Simulation summary

hybrid DFT (HSE06) gives a neutral Rb vacancy in C2 O6 Rb1 Tl1 (R-3, #148) (simulation box of 40 atoms) a calculated largest gap near EF of 3.009 eV, a calculated highest occupied to lowest unoccupied eigenvalue gap of 0.000 eV, a net spin magnetisation per cell of 1 μB and a largest atomic spin magnetic moment of 0.064 μB.

DFT (r2SCAN) predicts that the (10-10) surface of Ni5Si (P-62m) (14.7 Å film) has an average nearest-neighbor distance ⟨dNN⟩ of 2.402 Å, a geometric slab thickness excluding atomic radii of 13.32 Å and a shortest interatomic distance d_min of 2.352 Å.

DFT-PBEsol predicts that Mg substituting for Cu in Ag2 Al1 Cu1 Se4 (I-4, #82) (1/4 substitution) has a substitution energy E_sub of -2.10 eV.

DFT (r2SCAN) predicts that a neutral O vacancy (site 2 of 2) in Al2 Bi1 O6 Ti1 (R3, #146) (40-atom simulation cell, with respect to the elemental phases) (remark: doubtful: the run may have ended in a false, metastable or unconverged electronic or spin state) has a defect formation energy of 4.96 eV.

DFT-PBEsol predicts that the (100) Fe1 Ni1 Pd1 surface (I4mm, #107) (5.2 Å slab) has a density of states within about 0.2 eV of the Fermi energy of 1.074 states/eV per atom and a spin polarisation near the Fermi level of -69.10 %.

DFT (r2SCAN) predicts that Cu7 P1 (Fm-3m, #225) has a density of states within about 0.4 eV of the Fermi energy of 0.260 states/eV per atom.

TM gives Hf2 S6 Se1 Te1 Zr2 (Cm, #8) (remark: doubtful: it includes the strain energy of another functional's geometry) a formation energy from the elements of -1.53 eV atom⁻¹.

DFT (r2SCAN) predicts that As1 Ba1 Bi1 Ca1 Cd1 (Cmc2_1, #36) has a reciprocal of the direction-averaged inverse hole effective mass of 0.159 mₑ.

DFT (r2SCAN) gives the (101) Cr1 Mn4 Nb5 surface (P4/mmm, #123) (11.9 Å slab) a density of states within about 0.2 eV of the Fermi energy of 0.579 states/eV per atom, a spin polarisation near the Fermi level of -4.85 % and a largest atomic spin magnetic moment of 4.100 μB.

MS-PBEl gives Cs7RbAs2I2 (Pm) (remark: doubtful: it includes the strain energy of another functional's geometry) a formation energy from the elements of -0.72 eV atom⁻¹.

HSE06+D3(BJ) predicts that a neutral S vacancy (site 2 of 3) in S6 Se4 Sn5 (P-3m1, #164) (45-atom simulation cell, with respect to the elemental phases) (remark: doubtful: it includes the strain energy of another functional's geometry) has a defect formation energy of 1.92 eV.

HISS predicts that the (001) Pd1 V1 surface (P4/nmm, #129) (17.8 Å slab) has a calculated energy band gap of 0.00 eV.

DFT (r2SCAN) predicts that the (110) surface of Ba4AsSe2 (Cmcm) (8.7 Å film) has an electron affinity (EA) of 1.92 eV.

DFT-PBEsol predicts that NiCu2Al (R3m) (remark: without LO-TO splitting) has a highest optical phonon frequency at Γ of 353 1/cm.

r²SCAN+D3(BJ) predicts that Br1 Cl1 Ti1 (Cm, #8) has a formation energy from the elements of -1.64 eV atom⁻¹.

hybrid DFT (HSE06) predicts that a neutral Ni vacancy in Hf2 Ni1 Si2 (C2/m, #12) (30-atom simulation cell, with respect to the elemental phases) (remark: doubtful: it includes the strain energy of another functional's geometry) has a defect formation energy of 2.09 eV.

DFT (LDA) gives In3 Sc1 Se6 Y2 (C2/m, #12) (remark: doubtful) an average electron effective mass of 0.77 mₑ.

DFT-PBEsol gives Pd substituting for Hf in cotunnite HfO2 (Pnma) (1 in 8) a substitution energy E_sub of 10.25 eV.

DFT-PBEsol gives the (0001) plutonium(III) chloride surface (P6_3/m, #176) (10.4 Å slab) (remark: doubtful) a density of states within about 0.2 eV of the Fermi energy of 2.248 states/eV per atom and a spin polarisation near the Fermi level of 100 %.

BLYP gives Mg2 Si1 Sn1 Sr1 (I4mm, #107) a density of states within about 0.2 eV of the Fermi energy of 0.311 states/eV per atom.

r²SCAN+rVV10 gives a neutral In-on-La antisite defect (14-fold site) in In3 La10 Sb3 (P-62m, #189) (32-atom simulation cell, with respect to the elemental phases) a defect formation energy of 0.58 eV.

DFT-PBEsol gives a (010) slab of K1 Li2 Sb1 (≈14-Å-thick layer with the outermost Li substituted by In, indices in the ordered crystal's lattice basis) an ionization energy of 4.03 eV.

DFT (r2SCAN) predicts that MoPt5 (P-62m) has a V/N of 15.3 A^3/atom.

DFT (r2SCAN) gives the (100) surface of DyNi2P2 (I4/mmm) (3.8 Å film) (remark: doubtful: the cell isn't fully relaxed) a magnetic moment per atom of 0.95 μB per atom.